Simulation summary

the GaSiTi6 (20-21) surface (P-6m2) was studied in r2SCAN, where its surface energy equals 2.03 J/m². the GeTa2V3 (10-13) surface (P6_3/mmc) was studied in r2SCAN, where its surface energy equals 2.70 J/m². Within r2SCAN+rVV10, the Ba2Sb3Sn (201) surface (Pnma) is found to have a surface energy of 0.50 J/m². The (211) surface of Zn3BeTe4 (P-43m) was studied in r2SCAN, where its surface energy equals 0.50 J/m². The (113) surface of Y2NiGaSi5 (Amm2) (no spin) was studied in r2SCAN, where its surface energy equals 1.11 J/m². the Cu2GeS2Se (001) surface (Cc) was studied in r2SCAN+rVV10 (remark: may be polar), where its surface energy equals 0.56 J/m². the AgGe2Te3 (105) surface (Immm) was studied in r2SCAN+rVV10, where its surface energy equals 0.44 J/m². The (01-15) surface of Ge3Te4 (R-3m) was studied in r2SCAN+rVV10, where its surface energy equals 0.36 J/m². Within r2SCAN, the HfPt8 (110) surface (I4/mmm) is found to have a surface energy of 1.89 J/m². the AuSe2Sn3 (110) surface (I4/mmm) was studied in r2SCAN+rVV10, where its surface energy equals 0.42 J/m². Within r2SCAN, the GaNi4Pt4 (110) surface (I4/mmm) is found to have a surface energy of 2.04 J/m². the Al4KNa3Se6 (10-1) surface (C2/m) was studied in r2SCAN+rVV10, where its surface energy equals 0.50 J/m². Within r2SCAN, the CuTi3 (102) surface (P4/mmm) is found to have a surface energy of 2.08 J/m². A (20-21)-oriented surface of kotulskite (PdTe) was studied in PBEsol, where its surface energy equals 0.59 J/m². the WC-type SZr (10-11) surface was studied in r2SCAN+rVV10, where its surface energy equals 1.88 J/m². Within r2SCAN+U+rVV10, the Ca2O6TiW (010) surface (P2_1/c) is found to have a surface energy of 1.51 J/m². Within r2SCAN, the (221) surface of Nb3Al2 (P4/mbm) (remark: perhaps lowered by a distortion) is found to have a surface energy of 2.47 J/m². the Ni12P7Y2 (12-31) surface (P-6) (non-spin-polarized) was studied in r2SCAN, where its surface energy equals 1.37 J/m². Within r2SCAN+rVV10, the (112) surface of BaLa2ZnO5 (I4/mcm) is found to have a surface energy of 1.19 J/m². Within r2SCAN, the (110) surface of Fe5Ni4 (I4/mmm) is found to have a surface energy of 2.43 J/m². the B12Lu (211) surface (Fm-3m) was studied in r2SCAN+rVV10, where its surface energy equals 3.29 J/m². the Hf6O35Sr24Te (101) surface (P1) was studied in r2SCAN, where its surface energy equals 0.82 J/m². The (331) surface of Mn2FeCo (F-43m) was studied in r2SCAN, where its surface energy equals 2.03 J/m². Within r2SCAN, the InNTm3 (100) surface (Pm-3m) is found to have a surface energy of 1.26 J/m².